Calculated properties

Task: estimate the CCSD(T)//ωB97X-D3(BJ) result for dissociative ionization of gaseous ZrHCl3 into ZrCl3 + H⁺ + 2 e⁻ by electron impact (remark: not checked against measurements).
Answer: thermochemical threshold energy at 0 K 16.53 eV

Task: estimate the ωB97M-V//ωB97X-D3(BJ) result for gaseous HBr (name: hydrogen bromide) (remark: not checked against measurements; spin-contaminated; the ion is at best metastable).
Answer: anion vertical detachment energy (the anion is in loosely held pieces) 2.42 eV

Q: What does r2SCAN meta-GGA give for an O atom (bonded to 2 In and 1 Ga; 3.98 Å from the defect) at interstitial H (charge +1; as a hydroxyl; nearest metals Zn at 2.4 Å, Ga at 2.5 Å, Ga at 2.6 Å, In at 2.8 Å and In at 3.0 Å) in amorphous InGaZnO4 of low density (4.75 g/cm³) (remark: such values missed their lab check; a learned potential made the glass; includes a lasting rearrangement of the glass)?
A: The quadrupole coupling C_Q of ¹⁷O is -5.12 MHz and the field-gradient asymmetry η is 0.87.

Task: estimate the rev-vdW-DF2 result for SiF2I2 adsorbed on Si-terminated MnP-type RhSi(011) (axes b < a < c).
Answer: shortest bond from adsorbate I to surface Si 3.13 Å, shortest bond from adsorbate I to surface Rh 2.90 Å, F-Si bond length within the adsorbate 1.59 Å and longest Si-I bond length within the adsorbate 2.48 Å

Task: estimate the rev-vdW-DF2 result for the reaction SiHCH3* → CH3* + SiH* on Si/Ti-terminated C54-TiSi2(131) (axes a < b < c).
Answer: C-Si distance in the transition state (breaking bond) 3.92 Å, magnitude of the transition state's imaginary frequency (rigid slab) 47 cm-1, net Bader charge on the adsorbate in the transition state -0.73 e and zero-point correction to the forward barrier -0.07 eV

Task: estimate the HSE06 hybrid DFT result for wurtzite AlN with La on 16.7% of the cation sites, with the dopants filling whole columns along c (stress-free, Al40La8N48 cell, single domain) (remark: not checked against measurements).
Answer: piezoelectric constant e33 0.93 C/m², piezoelectric constant e31 -0.50 C/m², piezoelectric constant e15 -0.53 C/m² and piezoelectric constant e31,f of a clamped film -0.75 C/m²

Task: estimate the HSE06 ΔSCF on r²SCAN geometries result for a C atom occupying an O lattice site neighboring an interstitial H atom in monoclinic HZO (space group Pc) (polar orthorhombic phase, Hf and Zr in alternate (001) planes, charge +3, on the O site with 2 Zr at 2.04 to 2.16 Å and 1 Hf at 2.13 Å, atom: C with 1 H at 1.09 Å, 2 O at 1.45 to 1.46 Å, 1 Hf at 2.22 Å and 2 Zr at 2.54 to 2.65 Å, part of the defect) (remark: such values missed their lab check).
Answer: core-level C 1s binding-energy shift (relative to C on O's site at charge -2) 7.49 eV

Q: What does rev-vdW-DF2 give for hydrogen transfer from adsorbed Ta(NH2)F5 to the N-terminated ε-TaN(10-11) surface to form adsorbed Ta(NH)F5 (remark: the barrier may be far too high, as the path may not begin at the reactant's lowest pose; further bonds break past the saddle)?
A: The N-H distance in the transition state (breaking bond) is 1.44 Å, the magnitude of the transition state's imaginary frequency (rigid slab) is 1424 cm-1, the net Bader charge on the adsorbate in the transition state is -1.02 e and the zero-point correction to the forward barrier is -0.20 eV.

Q: What does ωB97M-V/SMD//B3LYP-D4 give for Si nitride Si-N scission by HF (Si(NH2)(OH)2-N(SiH3)2 cluster, aqueous phase) (3 further explicit waters, etchant at 1 mol/L, associative path) (remark: this method missed its lab check)?
A: The Gibbs energy of the reactant complex relative to the separated reactants (25 °C) is 1.9 kJ/mol, the Gibbs energy of the first transition state relative to the separated reactants (Si-F forms, 25 °C) is 22.0 kJ/mol, the Gibbs energy of the first intermediate relative to the separated reactants (adduct, 25 °C) is -32.2 kJ/mol, the Gibbs energy of the second intermediate relative to the separated reactants (adduct, 25 °C) is 43.8 kJ/mol, the Gibbs energy of the third intermediate relative to the separated reactants (adduct, 25 °C) is 20.1 kJ/mol and the Gibbs energy of the fourth transition state relative to the separated reactants (Si-N breaks, 25 °C) is 20.1 kJ/mol.

Q: What does PBEsol ΔSCF on r²SCAN+rVV10 geometries give for a C atom (bonded to 3 H and Ga, and to Al of the surface) of intact adsorbed GaMe3 on a-Al2O3 with F coverage of 7.2 nm⁻² (coverage 0.90 per nm²) (remark: not checked against measurements; one small patch, and a learned potential made the glass; the surface is metastable, as it has a lower form; at best metastable, as a reacted form is lower; a bond of the surface opens)?
A: The core-level C 1s binding-energy shift (relative to C bonded to 3 H and Ga in gaseous GaMe3) is 1.07 eV.

Task: estimate the r²SCAN ΔSCF on r²SCAN+rVV10 geometries result for a Hf atom (in C2H5Cl2HfO2; bonded to 2 O and 2 Cl, and to 2 O of the surface) of the adsorbed product of the step O-HfCl3* + glycol → O-HfCl2(OCH2CH2OH)* + HCl (earlier: HfCl4 binds at O-H and loses Cl as HCl) on SiO2(101) (α-cristobalite, single SiOH: 4.9 nm⁻²) (coverage 0.61 per nm²) (remark: not checked against measurements; the product may have lower forms; less sure for a transition metal in a compound).
Answer: core-level Hf 4f7/2 binding-energy shift (relative to Hf bonded to 4 Cl in gaseous HfCl4) -1.33 eV, initial-state part of the Hf 4f7/2 shift (relative to Hf bonded to 4 Cl in gaseous HfCl4) -0.75 eV and final-state (screening) part of the Hf 4f7/2 shift (relative to Hf bonded to 4 Cl in gaseous HfCl4) -0.58 eV

Task: estimate the HSE06 hybrid DFT result for a lattice vacancy neighboring an interstitial F atom in diamond-cubic germanium (space group Fd-3m) (net spin 1 μB at charge 0 and 2 μB at charge -1) (remark: the spin is unsure).
Answer: mass-weighted displacement ΔQ between the charge states (0/-1) 3.69 amu^½ Å and largest displacement of an atom between the charge states (0/-1) 0.17 Å

Q: What does GGA-PBEsol give for Ag_5/InP(110) (clean surface) (lowest form found, unreacted with the surface) (remark: the same calculation in r2SCAN+rVV10 missed its lab check; an atom lies within the surface; may include a change of the surface itself; rests on an intact structure that is metastable against reacting with the surface; the flat form isn't level)?
A: The energy to detach one atom as an isolated adatom is 0.01 eV.

Task: estimate the rev-vdW-DF2 result for the reaction CH3CHCH2N(CH3)CH3* → CH3N(CH3)CH2CHCH2* + H* on Al-terminated θ-CuAl2(001).
Answer: C-H distance in the transition state (breaking bond) 1.93 Å, magnitude of the transition state's imaginary frequency (rigid slab) 385 cm-1, net Bader charge on the adsorbate in the transition state -0.98 e and zero-point correction to the forward barrier -0.18 eV

Task: estimate the ωB97M(2)//PBE0-D3(BJ) result for the gas-phase reaction W(CO)5(thf) → W(CO)5 + THF (thf: tetrahydrofuran) (remark: this method missed its lab check).
Answer: bond dissociation enthalpy at 298 K 129.0 kJ/mol

Task: estimate the DFT-LDA result for Pca2₁ ZrO2 with 3.12% Sr on cation sites, compensated by vacancies on 1.56% of O sites (clamped to the polar phase's (111) plane at +1% biaxial strain, in its own lowest orientation, one quasi-random Zr31SrO63 cell) (remark: not checked against measurements).
Answer: shortest edge of the pseudocubic cell 5.042 Å, middle edge of the pseudocubic cell 5.069 Å and longest edge of the pseudocubic cell 5.243 Å

Task: estimate the r2SCAN meta-GGA result for an O atom (bonded to 4 Zn; 3.27 Å from the defect) at an O vacancy (charge +2; the missing O was bonded to 1 In, 2 Ga and 1 Zn; nearest metals Zn at 2.3 Å, In at 2.6 Å, Ga at 2.8 Å, Ga at 2.9 Å and Ga at 3.1 Å) in a-In–Ga–Zn–O with cation ratio In:Ga:Zn = 1:3:6 (remark: such values missed their lab check; a learned potential made the glass; the sign means little, as η is near 1).
Answer: quadrupole coupling C_Q of ¹⁷O -1.50 MHz and field-gradient asymmetry η 0.97

Task: estimate the ωB97M-V//ωB97X-D3(BJ) result for dissociative ionization of gaseous LaH2(OH) into LaH(OH) + H⁺ + 2 e⁻ by electron impact (remark: not checked against measurements).
Answer: thermochemical threshold energy at 0 K 16.41 eV

Q: What does RPBE//rev-vdW-DF2 give for Ni(cyclo[CCHCHCHCH])Cp adsorbed on Ni(111) (remark: the same calculation in rev-vdW-DF2 missed its lab check)?
A: The formation energy (against Ni(s), CH4(g) and H2(g)) is 13.18 eV.

Task: estimate the r2SCAN meta-GGA result for F on O's site in a stack of amorphous SiO2 between W(110) electrodes with 1.8 more O per nm² (9.6 Å from the electrode's outer plane at interface 1, in the amorphous SiO2, at a site bonded to 2 Si, 8.8×10¹³ per cm²) (remark: one site in one model; the defect moves or rebonds away from this site).
Answer: charge state at the electrode's Fermi level 0.00 e, number of Bader electrons that the electrode gains from the defect 0.00, Bader charge of the F atom -0.88 e and length of the F atom's shortest bond, to Si 1.59 Å

Task: estimate the r2SCAN meta-GGA result for a Zn atom (bonded to 4 O; 3.39 Å from the defect) at interstitial H (charge -1; as a hydroxyl; nearest metals Zn at 2.3 Å, Zn at 2.3 Å, In at 2.5 Å, Zn at 2.6 Å and Zn at 2.6 Å) in non-crystalline In-Zn oxide of metal composition In:Zn = 1:5 (remark: such values missed their lab check; a learned potential made the glass; it may ionize in a larger cell; metals trap two of the electrons, and in HSE06 such forms are almost never as stable as charge +1; includes a lasting rearrangement of the glass; the sign means little, as η is near 1).
Answer: quadrupole coupling C_Q of ⁶⁷Zn 36.5 MHz and field-gradient asymmetry η 0.98

Task: estimate the ωB97M-V//ωB97X-D3(BJ) result for the gas-phase reaction Ni(CO)3(N2)⁻ (weakly bound complex) → Ni(CO)3⁻ + N2 (remark: not checked against measurements).
Answer: dissociation energy at 0 K 0.06 eV

Q: What does HSE06 hybrid DFT give for an interstitial H atom in baddeleyite-type hafnium dioxide (charge 0, spin 1/2, about C1 symmetry, nucleus: O with 4 Hf at 2.12 to 2.25 Å and 1 H at 2.20 Å, 2.2 Å from the atom with the most spin) (remark: this charge is never the stable one)?
A: The isotropic ¹⁷O hyperfine coupling a is -31.5 MHz, the axial ¹⁷O hyperfine coupling b (A∥ = a + 2b) is -8.07 MHz, the quadrupole coupling eQVzz/h of ¹⁷O is -0.71 MHz, the field-gradient asymmetry η is 0.78, the net spin on the atom (in its Voronoi cell) is 0.047 electrons and the net s spin on the atom (in its PAW sphere) is 0.004 electrons.

Task: estimate the r²SCAN+rVV10 on r²SCAN geometries result for an interstitial Cd atom in fluorinated silicate glass (SiOF) containing 7% F (charge 0, mean over cells) (remark: not checked against measurements; the glass is a bond-switching model).
Answer: barrier to migrate 10 Å from its lowest site 1.36 eV

Q: What does optB88-vdW//r²SCAN+rVV10 give for bis(cyclopentadienyl)dihydridomolybdenum adsorbed on a full inhibitor layer of acetic acid (bound by AcOH → C2H3O* + O* + ½ H2; 3.9 per nm²) on Mo (110), bare (1.54 nm² cell) (remark: not checked against measurements)?
A: The molecular adsorption energy (negative if bound) is -0.24 eV.

Q: What does RPBE//rev-vdW-DF2 give for the reaction cyclo[C(CH3)(SiCl2)CHCHCHCH]* → (MeCp)* + SiCl2* on Si-terminated ZrSi2(021) (axes c < a < b)?
A: The activation barrier from the adsorbed reactant is 0.60 eV.

Task: estimate the DD-RSH-CAM result for an interstitial C atom in monoclinic Al7 In1 N8 (space group Cm) (an ordered alloy).
Answer: distance from the C atom to its nearest neighbour, N (charge +4) 1.36 Å, distance from the C atom to its nearest neighbour, N (charge +2) 1.16 Å, distance from the C atom to its nearest neighbour, N (charge +1) 1.23 Å, distance from the C atom to its nearest neighbour, N (charge 0) 1.31 Å, distance from the C atom to its nearest neighbour, N (charge -1) 1.39 Å and distance from the C atom to its nearest neighbour, N (charge -2) 1.54 Å

Q: What does ωB97M-V//r²SCAN+rVV10 give for the reaction SiH4 → SiH3* + H* (opening one of the surface's Si-Si bonds) on Si(100) (2×1) reconstructed surface with every dimer atom capped by one Cl (1.18 nm² cell) (remark: not checked against measurements)?
A: The reaction energy (from the separated reactants to the adsorbed products) is 0.42 eV.

Q: What does HSE06 on r²SCAN geometries give for an extra Cu atom in phosphosilicate glass with one P to eight Si (charge +1, mean over cells) (remark: not checked against measurements; the glass is a bond-switching model)?
A: The barrier to migrate 10 Å from its lowest site is 1.04 eV.

Q: What does RPBE give for O diffusion along the coincidence interface of Cu(111) with N-terminated TiN(111) (matched at 4:3 surface cells, rotated by 30°, TiN strained by -2.4% and -2.4%) (remark: the same calculation in r2SCAN missed its lab check; an idealized interface)?
A: The migration barrier of the interstitial O (along [-101]) is 0.40 eV and the migration barrier of the interstitial O (along [1-21]) is 0.40 eV.

Q: What does DFT-LDA give for polar orthorhombic (Pca21) HfO2 with In on 18.8% of the cation sites and compensating vacancies on 4.69% of the O sites (stress-free, one quasi-random Hf26In6O61 cell, uniform polarization reversal with the polar and spacer layers swapping roles) (remark: not checked against measurements)?
A: The switching barrier is 51.6 meV per formula unit, the energy of the reversed state relative to the start, with the dopants left in place is 44.6 meV per formula unit and the spontaneous polarization (half the charge switched along c) is 44.0 μC/cm².

Q: What does TASK on r²SCAN geometries give for the monoclinic β polymorph of Ga2O3 (C2/m) with Ga-site Mo doping (site fraction 4.17%, dopant density 1.6×10²¹/cm³) (periodic array of neutral dopants, site beside 6 O, at the undoped r2SCAN lattice, no spin-orbit coupling) (remark: not checked against measurements)?
A: The calculated mean energy of the second-lowest majority-spin Mo d level in the gap (above the valence band edge) is 2.91 eV, the calculated bottom of the second-lowest majority-spin Mo d level in the gap (above the valence band edge) is 2.87 eV, the calculated top of the second-lowest majority-spin Mo d level in the gap (above the valence band edge) is 2.94 eV, the filling of the second-lowest majority-spin Mo d level in the gap is 100 % and the share on Mo of the second-lowest majority-spin Mo d level in the gap is 79 %.